Calculated properties

## hexagonal Cu9InSn2 (space group P-6m2), keeping the Ag9InSn2 lattice
DFT (r2SCAN) results
theoretical VBM–CBM gap: 0.00 eV

## triclinic C4H8N3O4As (space group P1)
DFT (LDA) results
theoretical VBM–CBM gap: 3.38 eV